| Compound | System | Method | Remark | Incident electron energy at maximum ionization cross section [eV] |
|---|---|---|---|---|
| gaseous NMe2Pr | name: N,N-dimethylpropylamine | binary-encounter-Bethe (BEB) theory on G0W0 levels//ωB97X-D3(BJ) | not checked against measurements | 74 |
| gaseous SnH | name: tin monohydride | binary-encounter-Bethe (BEB) theory on G0W0 levels//ωB97X-D3(BJ) | not checked against measurements | 42 |
| gaseous SnMeI2 | name: diiodo(methyl)tin | binary-encounter-Bethe (BEB) theory on G0W0 levels//ωB97X-D3(BJ) | not checked against measurements | 54 |
| gaseous PH2(hmds) | name: (bis(trimethylsilyl)amino)phosphine | binary-encounter-Bethe (BEB) theory on Hartree-Fock orbitals with an ωB97M-V threshold | not checked against measurements | 70 |
| gaseous AlMe2(NSi2H6) | name: (disilylamido)dimethylaluminium | binary-encounter-Bethe (BEB) theory on G0W0 levels//ωB97X-D3(BJ) | not checked against measurements | 65 |
| gaseous Zn(NHtBu) | name: (tert-butylamido)zinc | binary-encounter-Bethe (BEB) theory on G0W0 levels//ωB97X-D3(BJ) | not checked against measurements | 76 |
| gaseous Pb(OH)2 | name: dihydroxolead | binary-encounter-Bethe (BEB) theory on G0W0 levels//ωB97X-D3(BJ) | not checked against measurements; too low, as an outer core shell is left out | 76 |
| gaseous SeMe(iPr) | name: isopropyl(methyl)selenium | binary-encounter-Bethe (BEB) theory on G0W0 levels//ωB97X-D3(BJ) | not checked against measurements | 66 |
| gaseous SeH(NMe2) | name: (dimethylamido)hydridoselenium | binary-encounter-Bethe (BEB) theory on G0W0 levels//ωB97X-D3(BJ) | not checked against measurements | 68 |
| gaseous CH4 | name: methane | binary-encounter-Bethe (BEB) theory on G0W0 levels//ωB97X-D3(BJ) | not checked against measurements | 74 |
| gaseous PH(NEtMe)2 | name: bis(ethylmethylamino)phosphine | binary-encounter-Bethe (BEB) theory on Hartree-Fock orbitals with an ωB97M-V threshold | not checked against measurements | 74 |
| gaseous GaCl(NEt2) | name: chloro(diethylamido)gallium | binary-encounter-Bethe (BEB) theory on G0W0 levels//ωB97X-D3(BJ) | not checked against measurements | 72 |
| gaseous B(NHMe)3 | name: tris(methylamino)borane | binary-encounter-Bethe (BEB) theory on G0W0 levels//ωB97X-D3(BJ) | not checked against measurements | 74 |
| gaseous InMe3(thf) | name: trimethyl(tetrahydrofuran)indium | binary-encounter-Bethe (BEB) theory on G0W0 levels//ωB97X-D3(BJ) | not checked against measurements | 74 |
| gaseous GeFBr | name: bromofluorogermylene | binary-encounter-Bethe (BEB) theory on G0W0 levels//ωB97X-D3(BJ) | not checked against measurements | 69 |
| gaseous SnH3(NH2) | name: amidotrihydridotin | binary-encounter-Bethe (BEB) theory on G0W0 levels//ωB97X-D3(BJ) | not checked against measurements | 64 |
| gaseous SnHI | name: hydridoiodotin | binary-encounter-Bethe (BEB) theory on G0W0 levels//ωB97X-D3(BJ) | not checked against measurements | 48 |
| gaseous Ga(dmae) | name: (2-dimethylaminoethoxo)gallium | binary-encounter-Bethe (BEB) theory on G0W0 levels//ωB97X-D3(BJ) | not checked against measurements | 77 |
| gaseous SrCl2 | name: strontium dichloride | binary-encounter-Bethe (BEB) theory on G0W0 levels//ωB97X-D3(BJ) | not checked against measurements | 58 |
| gaseous BCl2(SMe) | name: dichloro(methanethiolato)borane | binary-encounter-Bethe (BEB) theory on G0W0 levels//ωB97X-D3(BJ) | not checked against measurements | 68 |
| gaseous GeOF | name: fluorooxogermanium | binary-encounter-Bethe (BEB) theory on G0W0 levels//ωB97X-D3(BJ) | not checked against measurements | 89 |
| gaseous PCl2(SMe) | name: dichloro(methanethiolato)phosphine | binary-encounter-Bethe (BEB) theory on G0W0 levels//ωB97X-D3(BJ) | not checked against measurements | 66 |